compound, symmetry, system, theory, remark, result
reactant complex of the gas-phase ligand exchange Ti(CH3)2CpCl + Al(CH3)3 → Ti(CH3)3Cp + Al(CH3)2Cl, -, singlet, ωB97X-D3(BJ), -, r(Ti–Cl) of the scissile bond 2.29 Å; Ti-Cl Mayer bond order (bond broken by the reaction) 0.83; r(Al–C) of the scissile bond 1.98 Å; Al-C Mayer bond order (bond broken by the reaction) 1.01; Ti–C separation for the bond created by the reaction 3.97 Å; Mayer bond order (MBO) of the Ti–C bond created during the reaction 0.03
theta-Al2O3, C2/m, "Hf on Al's site next to Si on Al's site, charge +1, spin 1/2, on the Al site with 4 O at a mean 1.77 Å and the Al site with 6 O at a mean 1.93 Å, about Cs symmetry, nucleus: Si with 4 O at 1.63 to 1.66 Å, part of the defect, 3.23 Å from the atom with the most spin", r2SCAN on HSE06 geometries, this charge is never the stable one, atomic spin population (Voronoi partitioning) 0.002 electrons
otherwise clean GaN(11-20) surface, -, "reaction H2(g) + C2H5* → H* + C2H6(g) (exchange with a surface group; the molecule's H atom bonds to the surface group's C atom, and the rest of the molecule stays on the surface) at a surface Ga atom, a neighbouring N bears H, 1.14 nm² cell", transition-state theory on ωB97M-V//r2SCAN+rVV10, not checked against measurements, log10 of the reaction rate per free site in s⁻¹ from the gas at 1 Torr and 700 °C -3.1; log10 of the reaction rate per free site in s⁻¹ from the gas at 1 Torr and 900 °C -2.0; log10 of the reaction rate per free site in s⁻¹ from the gas at 1 Torr and 1100 °C -1.2
monoclinic hafnia, P21/c, "defect pair of Cu in an interstitial position and Mg at the Hf position, charge +2, spin 1/2, about C1 symmetry, nucleus: Hf with 7 O at 2.06 to 2.18 Å, 2.17 Å from the atom with the most spin", r2SCAN on HSE06 geometries, hardly checked against measurements for such a metal; the isotropic part lacks core polarization, isotropic component of the ¹⁷⁷Hf hyperfine tensor -17.0 MHz; dipolar ¹⁷⁷Hf hyperfine coupling constant T (A∥ = a_iso + 2T) -0.56 MHz
reaction Ni(tmeda)Cl2* + Al* → Ni(tmeda)Cl* + AlCl* on Al-terminated NiAl(100), -, tmeda: tetramethylethylenediamine, RPBE//rev-vdW-DF2, this method puts whole depositions too far uphill, "reaction energy relative to isolated adsorbed species, without coadsorbate interactions -0.39 eV"
"initially bare Ag(111), after adsorbing 3.5 O per nm²", -, 0.86 nm² cell, r2SCAN+rVV10, this method missed its lab check on level shifts, electron work function 5.68 eV; ΔWF vs. unmodified surface 1.18 eV
reaction WH2Cp2* + O* → WH2(Cp)* + cyclo[CH(O)CHCHCHCH]* on W(110), -, -, r2SCAN+rVV10//rev-vdW-DF2, "the same calculation in rev-vdW-DF2 missed its lab check; an adsorbate's ring lies on the surface, and has nearly left its metal; the saddle is only one stage's, and another may be higher; a lower path, on which other bonds change too, may exist; DFT didn't follow the whole path", E_act vs. separately adsorbed reactants 2.42 eV
non-crystalline In-Zn oxide of metal composition In:Zn = 5:1, -, "O atom (bonded to 4 In; 3.09 Å from the defect) at an O vacancy (charge 0; the missing O was bonded to 1 In and 2 Zn; nearest metals Zn at 1.6 Å, Zn at 1.6 Å, In at 1.8 Å, In at 3.1 Å and In at 3.6 Å)", r²SCAN, such values missed their lab check; a learned potential made the glass, C_Q(¹⁷O) 3.58 MHz; EFG asymmetry parameter η 0.25
Ru(tmm)(CO)3 adsorbed on Ru(0001) precovered with 7.5 CO per nm², -, "1.59 nm² cell, tmm: trimethylenemethane", optB88-vdW//rev-vdW-DF2, the same calculation in rev-vdW-DF2 missed its lab check on clean surfaces, binding energy to the surface (negative if bound) -2.33 eV
"4H-SiC(0001) with each top Si singly capped by H, 12.2 H per nm² of which are replaced by Br", -, "reaction H(surface) + HBr(g) → Br(surface) + H2(g), 0.98 nm² cell", r2SCAN+rVV10, "this method missed its lab check on metals; a rebuilt layer, which a real surface needn't reach; on the hexagonally stacked one of this polytype's two terraces", "coverage-averaged reaction energy, 0 → this coverage 0.12 eV; coverage-averaged reaction energy, 9.2 nm⁻² → this coverage 1.47 eV"
alpha-germanium, -, "defect pair of a substitutional N impurity and a substitutional Ga impurity, at the measured lattice, charge -1, spin 1/2, about C3v symmetry, nucleus: Ge with 4 Ge at 2.45 to 2.48 Å, 4.21 Å from the atom with the most spin, mean of 6 alike", HSE06, "the cell is far too small for this state; sensitive to the k-mesh; rough, as it's sensitive to the k-mesh; the isotropic part lacks core polarization", ⁷³Ge principal hyperfine coupling constant of smallest magnitude -19.8 MHz; ⁷³Ge principal hyperfine coupling constant of intermediate magnitude -20.3 MHz; ⁷³Ge principal hyperfine coupling constant (largest in magnitude) -21.9 MHz
a shorted capacitor of polar (Pca21) Hf0.5Zr0.5O2 (001) between O-ended RuO2(100) electrodes, -, "8 cation planes thick, ordered alloy, rutile RuO2 strained to fit the film, abrupt single-domain model, polarization counted from cubic fluorite, with 1/2 O removed and 1/2 N added for each outermost cation at its top interface, polarized toward the top interface, at the interface that the polarization points toward", r2SCAN+rVV10, not checked against measurements; an electrode reconstructed; the film became distorted at an interface; the film reconstructed here, Δz_max of the film's O beyond its outermost cations 1.08 Å
α-cristobalite SiO2(101) with 4.9 single silanols per nm², -, "loss peak (mostly the O-H stretch of OH bonded to Hf; the higher in wavenumber of 2 such) in the infrared difference spectrum (after less before, reacting groups only, field normal to the surface, 20 cm-1 line width) of the step Hf-O-H* + InMe3 → Hf-O-InMe2* + CH4 (earlier: HfCl4 binds at O-H and loses Cl as HCl, then H2O replaces the grafted group's Cl with OH, releasing HCl (three times)), 1.6 nm² cell", r2SCAN+rVV10, not checked against measurements; the product may have lower forms, "IR band strength lost per cell, taken as that of one line with the same peak amplitude 100 km/mol"
non-crystalline SiOCN with 11 atom % H (represented by Si40O40N18C10H14), -, "reaction Si-N + H2S → Si-SH + H-N of one molecule with one Si-N bond, at one 1.74 Å bond picked as typical, with the attacked Si bonded to 3 O and 1 N, and the leaving N to 1 H and 2 Si at angles of 107° and 139° to the bond, with the molecule beside it, before it reacts", r2SCAN+rVV10, the glass is a bond-switching model, Bader charge on Si at the site of attack 3.22 e; Bader charge on the leaving N atom -1.96 e; Bader charge q of the S from the incoming molecule 0.04 e; AIM charge on the hydrogen atom being transferred 0.00 e
N on O's site near the interface of amorphous HfO2 on amorphous In3GaZn2O8, -, "0.5 Å into the amorphous In3GaZn2O8 from interface 1, at a site bonded to 1 Ga + 1 Hf + 1 Zn", HSE06, one site in one model, "net spin moment, q = -1 0.00 Bohr magnetons; closest-neighbor bond length of the N atom, to Ga, charge state -1 1.833 Å; IAO charge on the nitrogen atom (q = -1) -1.12 e"
non-crystalline Ga-Zn oxide of metal composition Ga:Zn = 5:1, -, "Ga atom (bonded to 4 O at 1.82 to 1.96 Å), defect-free, quenched sample 4", r2SCAN with semicore states, such values missed their lab check; a learned potential made the glass, ⁷¹Ga C_Q 27.5 MHz
Rh monomer at a close-packed step on Au(100), -, -, transition-state theory on RPBE with r2SCAN+rVV10's prefactor, "the same calculation in r2SCAN+rVV10 missed its lab check on barriers; the adatom is metastable, as it's lower once it enters or rearranges the surface; functionals disagree on its spin; the prefactor is assumed, and may be tenfold off", frequency per pathway of exchange descent at the step edge at 25 °C 5.8e+07 s⁻¹; frequency per pathway of exchange descent at the step edge at 100 °C 5.4e+08 s⁻¹; frequency per pathway of exchange descent at the step edge at 250 °C 7e+09 s⁻¹; frequency per pathway of exchange descent at the step edge at 400 °C 2.9e+10 s⁻¹
"H-covered Si0.5Ge0.5(100) surface (2×1, 1 H on each dimer atom)", -, "etch step (*Ge)(*Si)GeF2 + HF(g) → (*Ge)GeF3 + *SiH (HF breaking the Ge-Si back bond; once the site has reacted with 1 HF), at the Ge that starts bonded to F at 1.75, F at 1.77, Si at 2.39 and Ge at 2.43 Å, whose 2.39 Å bond breaks, 1.22 nm² cell", r2SCAN+rVV10, one random arrangement of the alloy, interatomic distance between the newly bonded Ge and F atoms in the product 1.73 Å; interatomic distance between the newly bonded Si and H atoms in the product 1.49 Å
Ir(100) with adsorbed C2H2, -, -, detailed balance with unit sticking on r2SCAN+rVV10//rev-vdW-DF2, the same calculation in rev-vdW-DF2 missed its lab check on binding energies, log10(k_des/s⁻¹) at 200 °C -25.2; log10(k_des/s⁻¹) at 300 °C -17.8; log10(k_des/s⁻¹) at 400 °C -12.7
3R-MoS2, R3m, interstitial Li, HSE06, a lower state may be missing; this method missed its lab check, q_max (stable charge states) 1 e; lowest charge state that is stable 0.00 e
Mo(110) surface with θ_O = 0.5 ML in threefold hollow sites and (2×1) order, -, "one impact of a neutral 50 eV Ar atom, incident along the normal, aimed at a point 0.1 Å from the highest Mo atom, on a line that passes 1.77 Å from O 1.1 Å above the top and 1.78 Å from O 1.1 Å above the top, slab at 0 K, depths below the host's highest atom, negative above it", r2SCAN molecular dynamics, "one trajectory, not a mean", E_kin of the slab at 116 fs 9.51 eV; E_kin of the slab at 447.6 fs 7.37 eV
clean Al(111), -, "ordered monolayer of the amine C10H6F17N (R-NH2 → RNH2*, R = 1H,1H,2H,2H-perfluorodecyl), 2.42 molecules per nm², 1 per cell", rev-vdW-DF2, this kind of calculation missed its lab check, "monolayer thickness (top atom of the uncoated surface to top atom of the molecules, excluding H) 10.4 Å"
"Ni growth on Ni(111) by thermal ALD, half-cycle A: NiCl2, half-cycle B: HCOOH", -, "doses: 10 Pa for 2 s then 100 Pa for 10 s, with 5 s purges", a mean-field microkinetic model on optB88-vdW//rev-vdW-DF2 (worse than guessing on published processes), "this model missed its lab check; growth may be false or begin too cold, as the functionals may put it too far downhill", "lower bound of the atomic layer deposition temperature window, scanned over 50–400 °C 225 °C; ALD window upper limit (scan range 50–400 °C) 350 °C"
HZO (HfZrO4), Pc, "Ag at the Hf position, net spin 0 μB at charge -1 and 1 μB at charge -2", DD-r2SCAN + one-dimensional multiphonon theory with HSE06 coupling, "the host also self-traps holes; other routes probably dominate; depends on where the coupling is taken; such values missed their lab check badly, and real capture can be far faster", "direct multiphonon hole capture cross-section at room temperature, charge state -2 3.3e-18 cm²"
amorphous phase of In-Ga-Zn-O with 1:2:1 cation stoichiometry, -, "Ga atom (with a share of the trapped electrons; neighbours O at 1.87, 1.88 and 1.91 Å; nearest metal Ga at 2.70 Å; 1.58 Å from the defect) at an O vacancy (charge 0; the missing O was bonded to 1 In and 2 Ga; nearest metals Ga at 1.5 Å, Ga at 1.6 Å, In at 2.3 Å, Zn at 2.9 Å and Zn at 2.9 Å)", r2SCAN ΔSCF, not checked against measurements; a learned potential made the glass, Ga 2p core-level shift (CLS) from the mean Ga binding energy in the pristine film -0.64 eV
β-silicon nitride, P63/m, "Se at the N position, charge -2, spin 1/2, on the N site with 3 Si at a mean 1.74 Å, about C1 symmetry, nucleus: N with 3 Si at 1.71 to 1.79 Å, 1.79 Å from the atom with the most spin", HSE06, this charge is never the stable one, ¹⁴N isotropic hyperfine coupling constant 42.0 MHz; ¹⁴N dipolar HFCC A_dip (A∥ = A_iso + 2A_dip) 2.98 MHz; ¹⁴N quadrupole coupling constant e²qQ/h -2.37 MHz; EFG asymmetry parameter η 0.09; atomic spin population (Voronoi partitioning) 0.073 electrons; local s-channel spin population (PAW-sphere projection) 0.014 electrons
Si–O bond cleavage in Si(OH)3-OSi(OH)3 (a cluster model of SiO2) by HF in aqueous solution, -, "4 further explicit waters, etchant at 1 mol/L, associative path", ωB97M-V/C-PCM//B3LYP-D4, this method missed its lab check; the change with temperature is unreliable, log10 of the per-bond transition state theory rate in s⁻¹ at 80 °C in 1 M etchant 1.6
amorphous phase of In-Ga-Zn-O with 2:3:1 cation stoichiometry, -, "O atom (of a hydroxyl; neighbours Ga at 1.87 Å (which has 4 O), In at 2.19 Å (6 O); H at 0.989 Å; 0.99 Å from the defect) at interstitial H (charge -1; as a hydroxyl; nearest metals Ga at 2.5 Å, In at 2.7 Å, In at 2.8 Å, In at 3.0 Å and Ga at 3.0 Å)", r²SCAN, "such values missed their lab check; a learned potential made the glass; it may ionize in a larger cell; metals trap two of the electrons, and in HSE06 such forms are almost never as stable as charge +1", C_Q(¹⁷O) -5.31 MHz; EFG asymmetry parameter η 0.88
ferroelectric LiTaO3, R3c, Sr on Li's site, DD-RSH-CAM, this charge state isn't settled, nearest-neighbor Sr-O distance (charge state +1) 2.29 Å; magnitude of the Sr displacement from its lattice site for defect charge +1 0.46 Å; nearest-neighbor Sr-O distance (charge state 0) 2.26 Å; magnitude of the Sr displacement from its lattice site for defect charge 0 0.45 Å
amorphous phase of In-Ga-Zn-O with 2:1:2 cation stoichiometry, -, "O atom (bonded to 1 In, 1 Ga and 2 Zn at 1.90 to 2.12 Å), defect-free, quenched sample 6", LAK on r2SCAN geometries, such values missed their lab check; a learned potential made the glass, C_Q(¹⁷O) 2.05 MHz
"GeO2(110) (rutile, P4_2/mnm, clean surface)", -, "etch step Cl2(g) → Cl (on 1 Ge) + Cl (on 1 O) (Cl2 breaking its Cl-Cl bond), 1.07 nm² cell", transition-state theory on RPBE//r2SCAN+rVV10, not checked against measurements; sensitive to the slab's thickness, log10 of the reaction rate per free site in s⁻¹ from the gas phase at 1 Torr and 25 °C -20.8; log10 of the reaction rate per free site in s⁻¹ from the gas phase at 1 Torr and 250 °C -11.2; log10 of the reaction rate per free site in s⁻¹ from the gas phase at 1 Torr and 600 °C -6.0
oxygen vacancy (V_O) in amorphous InGaZnO4 quenched at 270 K/ps, -, mean over 3 sites with 1 In + 2 Ga around the O site, HSE06, a learned potential made the glass; not checked against measurements, "lowest single-hop vacancy migration barrier, charge +2 0.88 eV"